DFT results

With HSE06 hybrid DFT, we obtain for monoclinic magnesium cobalt pyrophosphate (#5) a size of the largest magnetic moment inside any cobalt atomic sphere of 2.65 μB. With HSE06 hybrid DFT, we obtain for rhombohedral K2NaVF6 (#166) a size of the largest magnetic moment inside any vanadium atomic sphere of 1.54 μB. With HSE06 hybrid DFT, we obtain for tetragonal Hg2NbBr5 (#107) a size of the largest magnetic moment inside any niobium atomic sphere of 0.37 μB. Calculations on monoclinic KMnF4·H2O (#15) with HSE06 hybrid DFT yield a size of the largest magnetic moment inside any manganese atomic sphere of 3.29 μB. With HSE06 hybrid DFT, we obtain for triclinic CaNi2O4 (#2) a size of the largest magnetic moment inside any nickel atomic sphere of 0.89 μB and a size of the largest magnetic moment inside any oxygen atomic sphere of 0.16 μB. Calculations on CH2CoO3 (R-3) with HSE06 hybrid DFT yield a size of the largest magnetic moment inside any cobalt atomic sphere of 2.62 μB. Calculations on monoclinic Ag5Sc2F12 (#12) with HSE06 hybrid DFT yield a size of the largest magnetic moment inside any silver atomic sphere of 0.61 μB. With HSE06 hybrid DFT, we obtain for YAg6F12 (R-3) a size of the largest magnetic moment inside any silver atomic sphere of 0.33 μB and a size of the largest magnetic moment inside any fluorine atomic sphere of 0.13 μB.